{"compound": "rhombohedral lithium niobate", "space_group": "R3c", "system": "(11-20) surface plane, 7.7 Å thick film", "method": "DFT-PBE", "electron affinity [eV]": 4.36, "measured": "LiNbO3 (R3c): electron affinity 1.5 eV"}